FrRuCl2F4 in P-1 by HSE12 (remark: not the ground state) → maximum local spin moment 1.888 Bohr magnetons